Calculations on substitutional As on the Te site (site 3 of 3) in a sheet of HfZr2Se3Te3 (1 in 9) with DFT-PBEsol yield a substitution energy of 0.8 eV.